{"formula": "Co8Ir", "sg": "I4/mmm, #139", "case": "at 8 GPa", "xc": "PBEsol", "volume [Å³/atom]": 10.5}